crystal & symmetry & system & functional & remark & result \\
\hline
orthorhombic B$_5$P$_6$Sb & #38 & - & optB88-vdW & - & density of states within about 0.4 eV of the Fermi level 0.285 states/eV per atom \\
monoclinic Re$_2$SeTe$_3$ & #11 & - & optB88-vdW & - & density of states within about 0.4 eV of the Fermi level 0.603 states/eV per atom \\
GaY2As3 & Cmcm & at 6 GPa & PBE & - & density of states within about 0.4 eV of the Fermi level 0.205 states/eV per atom \\
trigonal CPbSiSn & #156 & - & PBE & - & density of states within about 0.4 eV of the Fermi level 0.357 states/eV per atom \\
hexagonal AuCu$_3$Sn$_4$ & #187 & - & PBEsol & - & density of states within about 0.4 eV of the Fermi level 0.341 states/eV per atom \\
trigonal Nb$_2$SeTe$_7$W$_2$ & #156 & - & vdW-DF2 & doubtful & density of states within about 0.4 eV of the Fermi level 0.468 states/eV per atom \\
orthorhombic HfMoSi & #62 & - & r²SCAN & - & density of states within about 0.4 eV of the Fermi level 0.397 states/eV per atom \\
cubic FeMnO$_8$Ti$_4$ & #216 & +2% biaxial strain in the (001) plane, other dimensions held & PBEsol & - & density of states within about 0.4 eV of the Fermi level 0.639 states/eV per atom; spin polarisation near the Fermi level -49.82 %; largest spin moment on one atom 4.213 μB; mean in-plane stress, positive in tension 7.270 GPa \\
hexagonal N$_3$TaTiW & #174 & - & AM05 & - & density of states within about 0.4 eV of the Fermi level 0.153 states/eV per atom \\
monoclinic Mo$_3$S$_7$TaTe & #8 & - & LDA & - & density of states within about 0.4 eV of the Fermi level 0.246 states/eV per atom \\
orthorhombic Si$_8$Ti$_2$WZr & #38 & - & r2SCAN+SOC & - & density of states within about 0.4 eV of the Fermi level 0.379 states/eV per atom \\
Fe2Ga & Cmmm & at 3 GPa & PBEsol & - & density of states within about 0.4 eV of the Fermi level 0.875 states/eV per atom; largest spin moment on one atom 1.901 μB \\
orthorhombic NbSi$_4$W & #67 & - & PBEsol & - & density of states within about 0.4 eV of the Fermi level 0.254 states/eV per atom \\
trigonal Al$_3$N$_2$P & #156 & - & TPSS & - & density of states within about 0.4 eV of the Fermi level 0.100 states/eV per atom \\
monoclinic Al$_3$Ga$_3$N$_5$Sb & #8 & - & WC & doubtful & density of states within about 0.4 eV of the Fermi level 0.119 states/eV per atom \\
W3C & Pnma & -2.4% biaxial strain in the (010) plane, other dimensions held & r²SCAN & - & density of states within about 0.4 eV of the Fermi level 0.379 states/eV per atom; energy relative to the unstrained cell 41.68 meV/atom; mean in-plane stress, positive in tension -22.32 GPa \\